nickel monoboride [P63/mmc] by PBE => wavenumber of the lowest-lying optical phonon at the Brillouin zone centre (negative if imaginary) 242.2 cm⁻¹